| compound | space group | case | theory | remark | result |
|---|---|---|---|---|---|
| D024 Pt3Ti (0001) surface | P6_3/mmc | 6.7 Å film | DFT-r2SCAN | - | N(E) within ~0.2 eV of E_F 0.651 states/eV per atom |
| Hf4MoPd3 (110) surface | P4/mmm | 9.2 Å film | DFT-PBEsol | - | N(E) within ~0.2 eV of E_F 1.057 states/eV per atom |
| AlTa2 | - | (101)-oriented film, about 10 Å thick, with Co for the outermost Al | DFT-HSE06 | - | N(E) within ~0.2 eV of E_F 0.541 states/eV per atom |
| Au2MgSc | P6_3/mmc | - | HSEsol | - | N(E) within ~0.2 eV of E_F 0.509 states/eV per atom |
| YNb2B6 | P6/mmm | (10-10) surface, 9.4 Å film | HISS | - | N(E) within ~0.2 eV of E_F 0.251 states/eV per atom |
| Ir4Ru (100) surface | I4/m | 6.0 Å film | DFT-r2SCAN | - | N(E) within ~0.2 eV of E_F 1.354 states/eV per atom |
| As2FeRhSr (100) surface | I-4m2 | 4.0 Å film | DFT-PBEsol | doubtful | N(E) within ~0.2 eV of E_F 0.791 states/eV per atom; spin polarisation in the vicinity of the Fermi level -27.59 % |
| In6Mg2Sr | Immm | - | DFT-r2SCAN | - | N(E) within ~0.2 eV of E_F 0.325 states/eV per atom |
| Ge3Sn | P2/m | - | DFT-PBEsol | - | N(E) within ~0.2 eV of E_F 0.071 states/eV per atom |
| Pt2AuSn4 | R-3m | - | DFT (LDA) | - | N(E) within ~0.2 eV of E_F 0.331 states/eV per atom |
| GaNi2Ti | P4/mmm | - | optPBE-vdW | - | N(E) within ~0.2 eV of E_F 0.814 states/eV per atom; mean magnitude of the group velocity on the Fermi surface 2.685 10⁵ m/s |
| AgAuIn2Ni | P3m1 | - | DFT-HSE06 | - | N(E) within ~0.2 eV of E_F 0.369 states/eV per atom |